Computed values

an α-In2Se3-type monolayer of Al2S2Se (S-Al-S-Al-Se from the bottom), the polar form is the one with its fourfold metal below, uniform polarization reversal at fixed lattice, starting with the fourfold metal below and sixfold above, s is the path length over all atoms by r2SCAN+rVV10 (remark: not checked against measurements) => energy relative to the start at s = 2.36 Å 217.1 meV per 5-atom cell, energy relative to the start at s = 2.72 Å 200.4 meV per 5-atom cell, energy relative to the start at s = 3.07 Å 174.1 meV per 5-atom cell, energy relative to the start at s = 3.43 Å 138.6 meV per 5-atom cell, energy relative to the start at s = 3.77 Å 100.8 meV per 5-atom cell, energy relative to the start at s = 4.1 Å 71.3 meV per 5-atom cell